DFT results

Task: estimate the PBEsol on HSE06 geometries result for interstitial Nb in diamond cubic Si (space group Fd-3m) (charge +1, spin 1, about C3v symmetry) (remark: sensitive to the k-mesh).
Answer: total spin population on the Nb atoms 0.40 electrons and total spin population on the Si atoms 1.60 electrons